Computed values

Compound & Symmetry & System & experimental value & Functional & Result \\
\hline
AlRu$_{3}$Ta$_{4}$(110) surface & #123 & 6.3-Å-thick slab & - & DFT (r2SCAN) & DOS within ~0.2 eV of E$_{F}$ 0.620 states/eV per atom \\
KN3 & R-3m & - & KN3 (I4/mcm): bulk modulus = 18.6 GPa & PET-OMat-S (machine-learned potential) & incompressibility 16 GPa \\